First-principles data

Ba2GeP2 (space group P21/c) (at 600 K) was studied in r²SCAN+rVV10, where its frequency at which the normalised accumulated lattice thermal conductivity reaches 50% equals 36 1/cm and its frequency at which the normalised accumulated lattice thermal conductivity reaches 90% equals 75 1/cm. Within r²SCAN+rVV10, Pb2HgO2I2 (space group C2/m) (at 300 K) is found to have a cutoff frequency for 50% of the phonon heat transport in 100 nm grains of 39 1/cm and a cutoff frequency for 90% of the phonon heat transport in 100 nm grains of 98 1/cm.